crystal & symmetry & system & theory & remark & Δγ per 1% of sites (dilute random solution estimate) [mJ/m²] \\
\hline
Cu & Fm3̄m & substitutional Os solute on the Cu site at a coherent (111) twin boundary & DFT-r2SCAN & this method missed its lab check & 1.3 \\